Crystal	System	Method	Remark	Result
α-cristobalite SiO2(101) with 4.9 single silanols per nm²	reaction O-HfCl3* + OH → O-HfCl2(OH)* + Cl (ligand's substitution by a radical; following O-H* + HfCl4 → O-HfCl3* + HCl; the grafted Hf is bonded to one O and one OH of the surface), 1.63 nm² cell	HSE06-D3(BJ)//r2SCAN+rVV10	not checked against measurements	reaction energy ΔE, separated reactants → separated products -0.42 eV; reaction energy ΔE, separated reactants → adsorbed products (before desorption) -0.71 eV; ΔE_des of the gaseous product 0.29 eV
clean Ru(0001)	reaction Ru(tmm)(CO)3 → Ru(tmm)(CO)2* + CO* (Ru(tmm)(CO)3 = tricarbonyl(trimethylenemethane)ruthenium) at a full inhibitor layer of isopropanol (bound by iPrOH → C3H7O* + ½ H2; 3.8 per nm²), less one molecule per cell,, 1.57 nm² cell	r2SCAN+rVV10	not checked against measurements; the inhibitors move aside, over an unknown barrier	reaction energy before product desorption, relative to the separated reactants -3.23 eV
SiH2F* → SiHF* + H* on Rh(211)	-	optB88-vdW//rev-vdW-DF2	not checked against measurements; a bond is so stretched that an adsorbate may be little more than its pieces	reaction energy relative to isolated adsorbed species, without coadsorbate interactions -0.60 eV
dissociation of MoO(NH3)(OH)* into MoO(NH3)* and OH* on Mo/N-terminated β-Mo2N(001)	-	rev-vdW-DF2	this method puts whole depositions too far uphill	reaction energy relative to isolated adsorbed species, without coadsorbate interactions 0.95 eV
clean Mo(110)	reaction Ru(tmm)(CO)3 → C7H5O3Ru* + H* (by C-H scission; Ru(tmm)(CO)3 = tricarbonyl(trimethylenemethane)ruthenium) at a full inhibitor layer of trimethoxy(propyl)silane (bound by Si(nPr)(OMe)3 → SiC5H13O2* + CH2O* + ½ H2; 2.0 per nm²), 1.54 nm² cell	rev-vdW-DF2//r2SCAN+rVV10	not checked against measurements	reaction energy before product desorption, relative to the separated reactants -0.22 eV
(CH3)3CNH2* → (CH3)3CNH* + H* on W(110)	-	RPBE//rev-vdW-DF2	not checked against measurements	reaction energy relative to isolated adsorbed species, without coadsorbate interactions -0.61 eV
the reaction CH2C(O)CHNCH* + O* → CH2C(O)CHNC* + OH* on Cu(111)	-	rev-vdW-DF2	not checked against measurements	reaction energy relative to isolated adsorbed species, without coadsorbate interactions -0.40 eV
decomposition of Ti(CH3)Cl* into TiCl* + CH3* on the Si-terminated (021) facet of TiSi2 in the C49 structure (cell axes a < c < b)	-	optB88-vdW//rev-vdW-DF2	this method puts whole depositions too far uphill	reaction energy relative to isolated adsorbed species, without coadsorbate interactions -0.76 eV
Al(CH3)Cl2* dissociation into AlCl2* and CH3* on the Al/Co-terminated CoAl(110) surface	-	RPBE//rev-vdW-DF2	this method puts whole depositions too far uphill	reaction energy relative to isolated adsorbed species, without coadsorbate interactions -0.24 eV
CH3Cl_ads → CH3_ads + Cl_ads on silicon-terminated tetragonal MoSi2(112)	-	optB88-vdW//rev-vdW-DF2	not checked against measurements	reaction energy relative to isolated adsorbed species, without coadsorbate interactions -2.40 eV
hydroxylated m-HfO2(-111) with 2.3 terminal and 2.3 bridging OH groups per nm²	reaction O-H* + (O)2Hf(C5H5)(NMe2)* → (O)3Hf(C5H5)* + HNMe2 (later ligand exchange; following O-H* + HfCp(NMe2)3 → O-Hf(C5H5)(NMe2)2* + HNMe2 and then O-H* + O-Hf(C5H5)(NMe2)2* → (O)2Hf(C5H5)(NMe2)* + HNMe2; the grafted Hf is bonded to three O of the surface), 1.31 nm² cell	r2SCAN+rVV10	not checked against measurements	overall reaction energy, products separated 1.47 eV; surface reaction energy excluding product desorption 0.10 eV; ΔE_des of the gaseous product 1.37 eV
CHOH* → COH* + H* on Ir(211)	-	RPBE//rev-vdW-DF2	not checked against measurements	reaction energy relative to isolated adsorbed species, without coadsorbate interactions -0.55 eV
AlN (amorphous)	reaction Al-N + HCl → Al-Cl + H-N of one molecule with one Al-N bond, lowest found in a search over such bonds	rev-vdW-DF2 on r2SCAN+rVV10 geometries	the same calculation in r2SCAN+rVV10 missed its lab check on reaction energies; a learned potential made the glass; the search is unsure in glasses with a metal; the attacked bond doesn't fully break	product-state energy with the free molecule plus empty glass as the zero of energy (negative = more stable) -0.61 eV
cleavage of a bond to H in BH2OCH(CH2N(CH3)2)(CH3)* forming BHOCH(CH2N(CH3)2)(CH3)* and H* on nickel (111)	-	optB88-vdW//rev-vdW-DF2	not checked against measurements	reaction energy relative to isolated adsorbed species, without coadsorbate interactions -0.39 eV
otherwise clean 2×1-reconstructed Si(001) under an in-plane strain of −1.5%	reaction GeH3* → GeH2* + H* (decomposition of an adsorbed fragment; the group's H moves to a surface Si atom that is three or more bonds from its site, and its Ge atom bonds to a surface Si atom that is bonded to its site) at the two atoms of one dimer (Si-GeH3 and Si-H), 2.29 nm² cell	rev-vdW-DF2//r2SCAN+rVV10	not checked against measurements; a bare dimer is flat rather than buckled in some state; other bonds change too; the path was followed in a higher electronic state	ΔrE 0.16 eV
amorphous Si3N4 with 4.3 NH2 and 4.3 NH per nm²	reaction N-H* + Ru(tmm)(CO)3 → N-Ru(CO)3(tmm·H)* (Ru(tmm)(CO)3 = tricarbonyl(trimethylenemethane)ruthenium) at a full inhibitor layer of benzoic acid (bound by PhCOOH + NH2* → C7H5O2* + NH3; 4.3 per nm²), less one molecule per cell,, 1.16 nm² cell	ωB97M-V//r2SCAN+rVV10	not checked against measurements; its edge-sharing tetrahedra may be unusually reactive; one patch of a glass that a learned potential made; the slab has a lower form	reaction energy before product desorption, relative to the separated reactants 1.35 eV